According to DFT-PBEsol, Ga4Al4P5As3 (Pmm2) has a static dielectric constant of 12.4.
At the DFT-PBEsol level, EuCuAs (P4/nmm) shows a formation energy from the elements of -0.82 eV per atom.
At the DFT (LDA) level, Ni2MoTe6 (C2/m) (remark: not the ground state; doubtful: the cells may differ in a second way, such as a distortion that only some of them made, so their differences needn't come from the stated change) shows a net spin moment of 0.00 Bohr magnetons per atom.
At the r²SCAN+D3(BJ) level, Ti5C4O (R-3m) shows a density of states N(E) averaged over approximately E_F ± 0.2 eV of 0.387 states/eV per atom.